DFT results

krypton (space group Fm-3m), external pressure of 3 GPa by TASK (remark: doubtful) => mh* (harmonic average over directions) 1.528 m₀